{"formula": "SrAgIn", "sg": "Imm2", "xc": "HSE06", "DOS within ~0.2 eV of EF [states/eV per atom]": 0.440}
{"formula": "Zr₃PdPtNiAl₃", "sg": "P-6, No. 174", "xc": "HSE06", "DOS within ~0.2 eV of EF [states/eV per atom]": 0.228}
{"formula": "BaSn₂Ge₂", "sg": "I4/mmm, No. 139", "xc": "HSE06", "DOS within ~0.2 eV of EF [states/eV per atom]": 0.323}
{"formula": "ordered W₀.₅Mo₀.₅Rh", "sg": "Pmm2, No. 25", "xc": "LDA", "DOS within ~0.2 eV of EF [states/eV per atom]": 0.760}
{"formula": "Ti5Ir", "sg": "Cmmm", "xc": "r²SCAN", "DOS within ~0.2 eV of EF [states/eV per atom]": 1.230, "direction-averaged Drude plasma frequency [eV]": 3.588, "ρ × λ (directional average) [10⁻¹⁶ Ω m²]": 10.42}
{"formula": "Sn₂Au₄SbBi", "sg": "I4/mmm, No. 139", "xc": "GGA-PBEsol", "remark": "doubtful", "DOS within ~0.2 eV of EF [states/eV per atom]": 0.523}
{"formula": "ZrO", "sg": "Fm-3m", "case": "on the lattice of ZrC", "xc": "HSE06", "DOS within ~0.2 eV of EF [states/eV per atom]": 0.457, "average vF [10⁵ m/s]": 6.840}
{"formula": "ScAuTe₃", "sg": "Cmc2₁, No. 36", "xc": "r²SCAN+D3(BJ)", "DOS within ~0.2 eV of EF [states/eV per atom]": 0.458}
{"formula": "Nb₂WB₆", "sg": "R-3m, No. 166", "case": "using the Mo₂WB₆ cell parameters", "xc": "AM05", "DOS within ~0.2 eV of EF [states/eV per atom]": 0.388}
{"formula": "Rh₃CuNi₄", "sg": "P4/mmm, No. 123", "xc": "rev-vdW-DF2", "DOS within ~0.2 eV of EF [states/eV per atom]": 1.680, "spin polarization near EF [%]": -2.63, "largest atomic spin magnetic moment [μ_B]": 0.103}
{"formula": "Au₆In", "sg": "P4/mmm, No. 123", "xc": "LDA", "DOS within ~0.2 eV of EF [states/eV per atom]": 0.310}
{"formula": "Hf₂Pd", "sg": "I4/mmm, No. 139", "xc": "HSE06", "DOS within ~0.2 eV of EF [states/eV per atom]": 0.449, "average vF [10⁵ m/s]": 6.485}
{"formula": "NiLi₇", "sg": "Fm-3m, No. 225", "xc": "HSE06", "remark": "doubtful: a missing or small moment may come from starting with too little spin, or none", "DOS within ~0.2 eV of EF [states/eV per atom]": 0.360}
{"formula": "L12 CrNi₃", "case": "+1% uniaxial strain parallel to [001]", "xc": "AM05+SOC", "DOS within ~0.2 eV of EF [states/eV per atom]": 1.208, "largest atomic spin magnetic moment [μ_B]": 2.132, "largest magnitude of the atomic orbital moment μL [μ_B]": 0.014}
{"formula": "Pt3SeS3Te2", "sg": "P3m1", "case": "+1.2% biaxial strain in the (0001) plane", "xc": "r²SCAN", "DOS within ~0.2 eV of EF [states/eV per atom]": 0.365}
{"formula": "ZrHfSn", "sg": "P4/nmm", "xc": "HISS", "DOS within ~0.2 eV of EF [states/eV per atom]": 0.582}
{"formula": "VNb₆In", "sg": "Pm-3, No. 200", "xc": "r²SCAN", "DOS within ~0.2 eV of EF [states/eV per atom]": 0.970}
{"formula": "α-NbPd₃", "case": "(110) biaxial strain, ε = -1%", "xc": "r²SCAN", "DOS within ~0.2 eV of EF [states/eV per atom]": 0.448, "average vF [10⁵ m/s]": 4.773, "strain energy per atom [meV per atom]": 3.736, "half-trace of the in-plane stress tensor (compression negative) [GPa]": -3.969}
{"formula": "Ca₂Pd₃", "sg": "Immm, No. 71", "xc": "HSE12s", "DOS within ~0.2 eV of EF [states/eV per atom]": 0.299}
{"formula": "Sr₂In₂PAs", "sg": "P-6m2, No. 187", "case": "using the Sr₂Au₂PAs cell parameters", "xc": "GGA-PBEsol", "DOS within ~0.2 eV of EF [states/eV per atom]": 0.488}
{"formula": "ZrTiZn2Cu2In2", "sg": "P-4m2", "xc": "AM05", "DOS within ~0.2 eV of EF [states/eV per atom]": 0.503}
{"formula": "Ag₄SnSb", "sg": "P4/mmm, No. 123", "xc": "OFR2", "remark": "doubtful", "DOS within ~0.2 eV of EF [states/eV per atom]": 0.338}
{"formula": "V₄C₂SSe", "sg": "P-6m2, No. 187", "case": "using the Ti₄C₂SSe cell parameters", "xc": "vdW-DF2", "DOS within ~0.2 eV of EF [states/eV per atom]": 0.891}
{"formula": "ZrTi₂Mo", "sg": "P4/mmm, No. 123", "xc": "LDA (VWN)", "DOS within ~0.2 eV of EF [states/eV per atom]": 1.616, "average vF [10⁵ m/s]": 2.799}